Hf3V2S2Se8 (P3m1), +0.8% uniaxial strain along [1-100]
functional: PBE+D3(BJ)
mean transverse strain: -0.180 %

tetragonal MgF₂, uniaxial strain ∥ [100]: -1.5%
functional: DFT (PBEsol)
lowest optical phonon at the zone centre (negative if imaginary): 81.70 cm⁻¹
mean electronic relative permittivity: 2.000
experiment: unstrained MgF2 (rutile, P42/mnm): electronic permittivity 1.9

HfTi3O8 (C222), at 16 GPa
functional: DFT (PBEsol)
volume: 11.1 Å³ per atom

Cs2SnBrI5 (I4mm)
functional: PET-OMAD-S (machine-learned potential)
remark: without LO-TO splitting
top optical phonon: 182 cm⁻¹

Na2PtO2 (Immm), +2.4% biaxial strain in the (001) plane, other dimensions held
functional: HSE06@PBE
calculated band gap: 2.88 eV

AlGaMnO₄ (Imma, no. 74)
functional: DFT (r2SCAN)
largest spin moment on one atom: 4.500 μB

NiCo₂Fe (P2/m, no. 10)
functional: PET-OMat-S (machine-learned potential)
shear modulus (Hill average): 84.10 GPa
Young's modulus (Hill average): 215.3 GPa
Poisson's ratio (Hill average): 0.280
longitudinal speed of sound in a polycrystal: 5.608 km/s
transverse speed of sound in a polycrystal: 3.100 km/s
elastic Debye temperature: 462.0 K

ScAlN2 (P-3m1), +1.5% biaxial strain in the (0001) plane, other dimensions held
functional: DFT-LDA
calculated band gap: 0.22 eV